[DFT-r2SCAN] monoclinic Ba8ZnSn2 in C2/m, monoclinic: elastic modulus c46 = -0.9 GPa
[DFT-r2SCAN] rhombohedral Tl2SrCr2O8 in R-3m, rhombohedral: mean Bader effective charge QB of Tl = 0.87 e, mean Bader effective charge QB of Sr = 1.71 e, mean Bader effective charge QB of Cr = 2.17 e, mean Bader effective charge QB of O = -0.97 e